According to r²SCAN, ferroelectric cesium dihydrogen phosphate has a Cs 5p orbital occupancy per atom of 6.0, an occupied Cs 5p band center relative to the valence band maximum of -5.74 eV, a H 1s orbital occupancy per atom of 0.4, an occupied H 1s band center relative to the valence band maximum of -7.72 eV, a P 3p orbital occupancy per atom of 1.1 and an occupied P 3p band center relative to the valence band maximum of -5.02 eV.
According to r²SCAN, WMoMn2P4 (P-6m2) has a maximum spin moment within an atomic sphere of 2.70 μ_B, a splitting between spin-up and spin-down bands averaged over the top 1 eV of filled states of 0.042 eV, an avg. spin splitting (CBM to CBM + 1 eV) of 0.038 eV, a maximum spin polarisation of the current of 0.0 % and an energy by which the best altermagnetic configuration is favored over the best non-altermagnetic one of 15 meV per magnetic atom.
According to r2SCAN+U, Cu3Mo2O8(OH)2 (P-1) has an energy above the convex hull of 0.0 meV/atom and a theoretical density of 4.35 g cm⁻³. When Cu3Mo2O8(OH)2 (lindgrenite, P21/c) is measured, the density is 4.26 g/cm³.
At the r²SCAN level, Li5OsO6 (C2/m, no. 12) shows a stiffness matrix element C46 of -9.5 GPa.